First-principles data

formula  case  functional  remark  lg(k_des/s⁻¹) for gaseous product desorption, T = 400 °C
a-Al2O3 with an OH site density of 7.2 sites/nm²  reaction [C6H5S]* + MoCl5 → Cl* + [C6H5S]MoCl4 at a full inhibitor layer of benzenethiol (bound by PhSH + OH* → C6H5S* + H2O; 2.7 per nm²), less one molecule per cell,, A = 1.11 nm², P = 10 Pa  transition-state theory on HSE06-D3(BJ)//r²SCAN+rVV10  not checked against measurements; one patch of a glass that a learned potential made; the slab has a lower form; with estimated vibrations  13.0